First-principles data

DFT (PBEsol) predicts that Na5Li3HfO6 (space group R3) (remark: doubtful: the cell and its end members may not have kept one structure) has an enthalpy of mixing ΔH_mix from the R-3 end members Li8HfO6 and Na8HfO6 of 7.897 meV atom⁻¹.